Simulation summary

rVV10 gives a selenium dopant on a bromine site in TlBr$_2$I in C2/m (1 in 16) a d$_{avg}$ (doped site to nearest atom) of 2.584 Å and a volumetric strain based on volume per atom of 0.819 %.
DFT-r2SCAN gives a bromine dopant on an oxygen site in Cs$_4$RuO$_4$ in I4/m (1 in 16) (remark: not the ground state) a d$_{avg}$ (doped site to nearest atom) of 3.362 Å and a volumetric strain based on volume per atom of 9.179 %.